Calculated properties

formula, symmetry, functional, modulus of elasticity in shear [GPa], E-modulus [GPa], measured
trigonal ZnMgAsBr, P3̄m1, r2SCAN meta-GGA, 14, 35, -
rhombohedral Ti₉Mg₇N₁₆, R3̄m, r2SCAN meta-GGA, 181, 430, -
tetragonal Al₅Cu₃Y₂, P4mm, r2SCAN meta-GGA, 55, 140, -
CdI2-type SiS2, P-3m1, r2SCAN+D4, 32, 77, -
rhombohedral ScAuO₂, R3̄m, r2SCAN meta-GGA, 44, 121, -
tetragonal Zn₄Cu₃Pd, I4/mmm, r2SCAN meta-GGA, 43, 117, -
monoclinic GaRb₂CsOS₂, P2₁/c, r2SCAN meta-GGA, 11, 27, -
monoclinic Tc₂Y, C2/c, r2SCAN meta-GGA, 24, 69, -
cubic V₂Ba₃S₈, I4̄3d, r2SCAN meta-GGA, 11, 29, -
tetragonal GaPt₂Pd₃I₂, I4̄m2, r2SCAN meta-GGA, 20, 49, -
Cu2NiV2O8, P21/c, r2SCAN meta-GGA, 58, 150, -
rhombohedral GaInS₂, R3m, r2SCAN+rVV10, 20, 49, -
cubic GaCo₂V₁₂Si, Fm3̄, r2SCAN meta-GGA, 104, 266, -
NbVO5, P21/c, r2SCAN+U, 38, 85, -
rhombohedral InY₃Te₆, R3, r2SCAN meta-GGA, 15, 42, -
rhombohedral InIr₃Ca₂, R3̄m, r2SCAN meta-GGA, 45, 121, -
tetragonal NbZrTe, P4/nmm, r2SCAN+D4, 32, 79, -
tetragonal MoBa₂O₅, P4mm, r2SCAN meta-GGA, 23, 60, -
monoclinic VNiO₂, P2₁/m, r2SCAN meta-GGA, 63, 168, -
stannite-type ZnCu₂GeTe₄, -, r2SCAN meta-GGA, 26, 68, -
orthorhombic RhCoMgS₄, Imma, r2SCAN meta-GGA, 43, 113, -
hexagonal RhRu₂TcB₄, P6̄m2, DFT (PBEsol), 162, 417, -
hexagonal Bi₃CuLa₅, P6₃/mcm, DFT (PBEsol), 22, 58, -
Zr2Nb3C4O, R-3m, r2SCAN meta-GGA, 164, 405, -
monoclinic NbBiO₄, P2/c, r2SCAN meta-GGA, 55, 144, -
triclinic V₁₅F₃₂, P1̄, r2SCAN meta-GGA, 47, 124, -
monoclinic V₃Ni₂CuCa₂O₁₂, P2₁/c, r2SCAN+U, 43, 113, -
Cd2SiTe4, Pc, r2SCAN+rVV10, 16, 41, -
tetragonal InDy₂Ge₂, P4/mbm, r2SCAN meta-GGA, 36, 93, -
orthorhombic NbGe₂, Fddd, r2SCAN meta-GGA, 99, 242, -
MnNi4Ga3, R-3m, r2SCAN meta-GGA, 53, 144, -
orthorhombic TiAl₂O₅, Pnma, r2SCAN meta-GGA, 104, 267, TiAl2O5 (Cmcm): Young's modulus = 17 GPa (ceramic)